Simulation summary

| crystal | space group | system | theory | remark | result |
|---|---|---|---|---|---|
| Nb2Ir2SiGe | P-6m2 | - | WC | - | DOS within ~0.4 eV of E_F 0.357 states/eV per atom |
| TiS | P63/mmc | - | r²SCAN | - | computed energy band gap 0.00 eV |
| Ni4CuAgPb2 | P21/m | 2 + 2 superlattice | r²SCAN | - | DOS within ~0.4 eV of E_F 0.593 states/eV per atom |
| manganese cobalt silicide MnCoSi | Pnma, no. 62 | - | rVV10 | doubtful: it includes the strain energy of another functional's geometry | formation enthalpy -0.35 eV atom⁻¹ |
| HfZrNi2Au2Al2 | P-3m1 | 2 + 2 superlattice | r²SCAN | - | average volume per atom 16.3 Å3/atom |
| zirconium palladium platinum germanide ZrPdPtGe₂ | I4̄m2, no. 119 | - | PET-OMAD-S (machine-learned potential) | - | Hill shear modulus 21.58 GPa; VRH Young's modulus 61.88 GPa; c11 161.2 GPa; c12 143.0 GPa; c13 147.2 GPa; c33 240.1 GPa |
| NbWIr₆ intermetallic | P6̄m2, no. 187 | (1,1) superlattice | DFT-LDA | - | DOS within ~0.4 eV of E_F 0.480 states/eV per atom |
| BaPdAgBi₂ intermetallic | P4/nmm, no. 129 | - | vdW-DF-cx | doubtful: it includes the strain energy of another functional's geometry | formation enthalpy -0.56 eV atom⁻¹ |